Calculated properties

When the bound vacancy–chlorine pair in hexagonal Ru [P6₃/mmc] (Cl at a site neighboring 9 Ru) is calculated with RPBE on rescaled r2SCAN geometries (remark: not checked against measurements; the small cell strains the interstitial, raising its energy), the vacancy trapping energy of interstitial chlorine neglecting zero-point energy (positive when trapping is favorable) is 5.67 eV and the trapping energy of interstitial chlorine at the vacancy (positive if trapping is favourable, including r2SCAN zero-point energy) is 5.71 eV.

We ran LDA on wurtzite GaN with In on 33.3% of the cation sites ((0001) film at -3% biaxial strain, one quasi-random Ga32In16N48 cell, uniform polarization reversal through the layered hexagonal structure) (remark: not checked against measurements) and found that its energy barrier for polarization reversal is 632.4 meV per formula unit, its reaction energy of polarization switching, E_final − E_initial, without dopant rearrangement is 0.1 meV per formula unit and its c-axis spontaneous polarization, half the polarization change on switching is 140.1 μC/cm².

We ran r2SCAN+rVV10 on rhodium cluster (n = 6) on a bare monoclinic-phase HfO₂(1̄11) substrate (lowest-energy structure found, unreacted with the surface) (remark: this method missed its lab check) and found that its E_form per atom (vs. bulk metal) is 1.88 eV, its average binding energy per atom of the supported cluster, free-atom reference (positive = bound) is 3.90 eV, its E_4 + E_2 − E_N (adsorbed clusters, N the total number of atoms) is 1.83 eV and its E_3 + E_3 − E_N (adsorbed clusters, N the total number of atoms) is 2.28 eV.

We ran ωB97X-D3(BJ) on gaseous AlMe3(NCMe) (name: (acetonitrile)trimethylaluminium) and found that its ZPVE is 4.195 eV.

When the etch step (*N)3Si(NH2) + HF(g) → (*N)2SiF(NH2) + *NH (HF breaking the Si-N back bond) on amorphous Si₃N₄ slab bearing 4.3 NH₂ and 4.3 NH per square nanometer of surface (Si site with initial Si-N bond lengths of 1.72, 1.75, 1.77 and 1.77 Å, cleavage of the 1.77 Å bond, 1.16 nm² surface cell) is calculated with r2SCAN+rVV10 (remark: its edge-sharing tetrahedra may be unusually reactive; one patch of a glass that a learned potential made; one site of one small amorphous model; the surface is metastable, as it has a lower form), the new Si-F bond length in the product is 1.60 Å and the new N-H bond length in the product is 1.02 Å.

When a Zn atom (bonded to 4 O; 3.61 Å from the defect) at an O vacancy holding one H (charge -1; as H on metal; the missing O was bonded to 2 Ga and 1 Zn; nearest metals Ga at 1.6 Å, Zn at 1.6 Å, Ga at 1.9 Å, Zn at 3.6 Å and Ga at 3.8 Å) in a-InGaZnO₄ is calculated with r²SCAN (remark: not checked against measurements; a learned potential made the glass; metals trap two of the electrons, and in HSE06 such forms are almost never as stable as charge +1; includes a lasting rearrangement of the glass; without the cell's charged background, about 0.2 eV higher per unit of positive charge; with the core hole its sign may differ), the Zn 1s binding energy shift in the initial-state approximation, relative to the Zn mean in the pristine film is -0.11 eV and the initial-state chemical shift of the Zn 1s XPS binding energy from the same atom's defect-free value is 0.03 eV.

When SiHOCH3 adsorbed on Si-terminated NbSi2(10-12) is calculated with rev-vdW-DF2 (remark: the surface itself rearranges), the adsorbate Si–H bond length is 1.62 Å.

We ran RPBE//rev-vdW-DF2 on Hf(NH₃)Cl₂(a) → HfCl₂(a) + NH₃(a), HfN(100), Hf/N termination (remark: this method puts whole depositions too far uphill; the program warned about an electronic state) and found that its surface reaction energy ΔE, each adsorbate in its own cell is 0.12 eV.

When an O atom (bonded to 2 In and 1 Ga at 1.84 to 2.25 Å) in amorphous oxide of In and Ga in the atomic ratio 1:1 (pristine structure from quench run 4) is calculated with r2SCAN with semicore states (remark: such values missed their lab check; a learned potential made the glass), the electric quadrupole coupling constant C_Q of the O-17 nucleus is 5.61 MHz.

When gaseous Zr(OH)3⁺ (singlet, cation of: trihydroxozirconium) is calculated with ωB97X-D3(BJ), the distance from central Zr to ligand O is 1.873 Å and the θ_O-Zr-O is 114 deg.

We ran PBEsol on CaNiH3 [Pm-3m] (r2SCAN structure) and found that its ρλ at constant λ is 13.3 ×10⁻¹⁶ Ω m².

We ran CCSD(T)//ωB97X-D3(BJ) on the ligand redistribution WO₂Cl₂(g) + Zn(C₂H₅)₂(g) → WO₂(C₂H₅)Cl(g) + Zn(C₂H₅)Cl(g) (remark: not checked against measurements) and found that its reaction enthalpy ΔH_r (298 K) is -51.5 kJ/mol.

We ran ωB97X-V on the transition state of the gas-phase reaction WCl5 + Si(NH2)4 → W(NHSi(NH2)3)Cl4 + HCl (doublet path, step 2 of 2; second reactant: a molecular model of an amino group; surface modeled: silicon nitride) (remark: another of the model's groups binds in the highest saddle, which may lie too low) and found that its magnitude of the imaginary vibrational frequency is 45 cm^-1, its tungsten–nitrogen interatomic distance for the additional bond joining the reactants is 2.23 Å, its W-N Mayer bond order (extra bond between the reactants) is 0.60, its chlorine–silicon interatomic distance for the additional bond joining the reactants is 3.36 Å, its Cl-Si Mayer bond order (extra bond between the reactants) is 0.13 and its overall charge on the first reactant's atoms by Hirshfeld (stockholder) partitioning is -0.42 e.

When the Hg + Hg system (two neutral atoms in free space) (most stable electronic state found) is calculated with scalar-relativistic r2SCAN, the E(HOMO) at a distance of 1 Å is -7.23 eV, the E(HOMO) at a distance of 1.1 Å is -5.97 eV, the E(HOMO) at a distance of 1.2 Å is -6.04 eV, the E(HOMO) at a distance of 1.3 Å is -5.10 eV, the E(HOMO) at a distance of 1.4 Å is -4.35 eV and the E(HOMO) at a distance of 1.5 Å is -4.02 eV.

When the gas-phase reaction SbH2(OtBu) → SbH + tBuOH is calculated with transition-state theory on ωB97M-V//PBE0-D3(BJ) (remark: not checked against measurements; the products need a change of spin), the log10 of the HPL rate constant k∞ in s⁻¹ at 200 °C is -8.3, the log10 of the HPL rate constant k∞ in s⁻¹ at 300 °C is -4.5 and the log10 of the HPL rate constant k∞ in s⁻¹ at 400 °C is -1.9.

We ran rev-vdW-DF2 on the band of the symmetric C-H stretch of CH3 bonded to N (2 modes per cell) at the reacting site after the step O-H* + SiMe2(NMe2)2 → O-SiMe(NMe2)2* + CH4 on amorphous SiO2 with 4.1 OH per nm² (1.5 nm² cell) (remark: one small patch, and a learned potential made the glass; the product may have lower forms) and found that its mean bond length ⟨r⟩ of the stretching bonds is 1.107 Å.

When CH₄* → CH₃* + H* on Al/Rh-terminated RhAl(110) is calculated with optB88-vdW//rev-vdW-DF2 (remark: not checked against measurements), the surface reaction energy ΔE, each adsorbate in its own cell is 0.31 eV.

We ran HISS on W on In's site with added H near the interface of amorphous HfO2 on amorphous In3GaZn2O8 (1.3 Å into the amorphous In3GaZn2O8 from interface 1) (remark: one site in one model; the glass itself may hold the carrier; includes a wider rearrangement of the stack; its depth differs with its charge; the same calculation in HSE06 missed its lab check) and found that its (+4/+3) charge transition level above the VBM of amorphous In₃GaZn₂O₈ is 2.72 eV.

When the reaction CH3C(CH3)N* → CH3C(CH2)N* + H* on Si-terminated CoSi2(111) is calculated with harmonic transition-state theory on optB88-vdW//rev-vdW-DF2 (remark: the same calculation in rev-vdW-DF2 missed its lab check on barriers), the log10(k_f/s⁻¹) at 200 °C is -2.7, the log10(k_f/s⁻¹) at 300 °C is -0.2, the log10(k_f/s⁻¹) at 400 °C is 1.7 and the lg(k_rev/s⁻¹) at 300 °C, site-normalised, unit coverages is 0.8.

When a Ti atom (bonded to 3 O at 1.92 to 2.08 Å and 4 N at 2.24 to 2.37 Å; bonded to the added O; 0.6 Å outside the electrode's outer plane) at interstitial O (1.7 Å into the amorphous ZrO2 from the electrode's outer plane) in a stack of TiN(001)–amorphous ZrO₂–TiN(001) junction with O added at an areal density of 5.2 nm⁻² is calculated with r2SCAN ΔSCF (remark: atoms' shifts narrowly missed their lab check; one small model of the interface; includes a wider rearrangement of the stack; atoms move off their sites), the Ti 2p chemical shift relative to the same atom in the absence of the defect is 0.28 eV.

When RP Ca₂HfO₄ ((001) film, in-plane strain ε_xx = ε_yy = -2%, space group Pbca, ideal RP cell frame with a ≤ b) is calculated with LDA (remark: not checked against measurements), the a is 3.902 Å, the length of lattice vector b is 3.902 Å, the length of lattice vector c is 11.891 Å, the V/Z is 90.54 Å^3 and the average inter-octahedral bond angle at the shared anions is 145.0 deg.

We ran r2SCAN+rVV10 on tetragonal (P42/nmc) Hf0.5Zr0.5O2 with Ca on 3.12% of the cation sites and compensating vacancies on 1.56% of the O sites (clamped to the polar phase's (001) plane at -1% biaxial strain, in its own lowest orientation, one quasi-random Zr16Hf15CaO63 cell) (remark: not checked against measurements) and found that its shortest pseudocubic lattice parameter is 4.994 Å, its intermediate pseudo-cubic cell parameter is 5.093 Å and its max(a_pc, b_pc, c_pc) is 5.200 Å.

When the reaction COOH* → CO2* + H* on Al-terminated θ-CuAl2(001) is calculated with r2SCAN+rVV10//rev-vdW-DF2 (remark: the same calculation in rev-vdW-DF2 missed its lab check), the reaction barrier measured from the adsorbed reactant is 1.02 eV.

We ran r2SCAN ΔSCF on HSE06 geometries on a Hf atom (bonded to 5 O at 1.97 to 2.18 Å; 4.4 Å into the amorphous HfO2 from the interface) in a stack of amorphous HfO2 on amorphous InGa3Zn2O8 (remark: atoms' shifts narrowly missed their lab check; one small model of the interface; the frozen core made Hf's shifts 21% too large in test molecules) and found that its Hf 4f core-level shift with respect to the mean binding energy in the a-HfO₂ interior is -0.13 eV.

We ran r2SCAN-D4//ωB97X-D3(BJ) on gaseous TeMe(SiH3) (name: methyl(silyl)tellurium) (remark: not checked against measurements) and found that its vertical ionization energy is 8.10 eV, its AIE is 7.94 eV, its electron affinity (adiabatic, anion in loosely held pieces) is 0.43 eV and its E(neutral) − E(anion) at the optimised anion geometry (weakly bound fragments) is 2.35 eV.

When the gas-phase dissociation [CuH]2 → CuH + CuH is calculated with PBE0-D3(BJ)//ωB97X-D3(BJ) (remark: not checked against measurements), the bond dissociation energy (BDE) at 0 K is 1.25 eV.

We ran transition-state theory on r2SCAN+rVV10 on the reaction O-H* + Ru(tmm)(CO)3 → O-Ru(CO)3(tmm·H)* (Ru(tmm)(CO)3 = tricarbonyl(trimethylenemethane)ruthenium) at a full inhibitor layer of acetylacetone (enol) (bound by Hacac + OH* → C5H7O2* + H2O; 3.6 per nm²), less one molecule per cell, on a-Al₂O₃ with a surface OH coverage of 7.2 per nm² (cell footprint 1.11 nm², gas pressure set to 10 Pa) (remark: not checked against measurements; an unconfirmed saddle; one patch of a glass that a learned potential made; the slab has a lower form; with estimated vibrations) and found that its Arrhenius activation energy of the surface reaction starting from the adsorbed state at 250 °C is 1.64 eV, its log10 of the frequency factor for reaction of the adsorbed molecule in s⁻¹ at 250 °C is 12.0, its log10[k(250 °C)/s⁻¹] for the adsorbed precursor state reacting is -3.8, its log10(k_rev/s⁻¹) at 250 °C is 4.2 and its log10 of the forward rate per site in s⁻¹ at 250 °C, ignoring the reverse reaction is -13.9.

When Ge-site Ru (Ru_Ge) in rutile GeO₂ [P4₂/mnm] (most favourable atomic arrangement for each defect charge) is calculated with r²SCAN (remark: the supercell may bias an open shell's anisotropy; not checked against measurements), the lowest eigenvalue of the elastic dipole tensor in charge state -1, with the Fermi level at the VBM (positive for lattice expansion) is 6.2 eV, the intermediate principal component of the defect elastic dipole in charge state -1, Fermi energy at the valence-band maximum, positive for a defect that expands the host is 10.4 eV and the maximum eigenvalue of the elastic dipole tensor P_ij for q = -1 and E_F = E_VBM (positive = expansive) is 15.5 eV.

When an O atom (bonded to 3 In and 1 Ga at 1.97 to 2.35 Å) in amorphous In-Ga-Zn oxide (In:Ga:Zn = 4:1:1) (defect-free, quenched sample 4) is calculated with HSE06 on r2SCAN geometries (remark: such values missed their lab check; a learned potential made the glass), the electric quadrupole coupling constant C_Q of the O-17 nucleus is 2.38 MHz.

When the reaction cyclo[CCCHCHCH]* → CCHCHCHC* on Sc/Si-terminated ScSi(010) (axes c < a < b) is calculated with r2SCAN+rVV10//rev-vdW-DF2 (remark: not checked against measurements), the surface reaction energy ΔE, each adsorbate in its own cell is 0.57 eV.

When Al/Sc-terminated Al₃Sc(111) with one Sc atom 4.9 Å below the surface replaced by Hf is calculated with r2SCAN+rVV10 on rescaled rev-vdW-DF2 geometries (remark: the same calculation in rev-vdW-DF2 missed its lab check on pure metals), the substitution energy of Hf for Sc relative to bulk Hf and bulk Sc is 0.10 eV.

When the reaction AlCl3(g) → AlCl2* + Cl* (dissociative adsorption; AlCl2 goes to the N atom and Cl to the Al atom) at two bonded surface atoms (bare Al and bare N) on clean AlN(101̄0) surface (1.23 nm² slab cell) is calculated with ωB97M-V//r2SCAN+rVV10 (remark: not checked against measurements), the pre-reaction adsorption energy, negative when bound is -4.40 eV and the energy of reaction, from isolated reactants to product is -4.51 eV.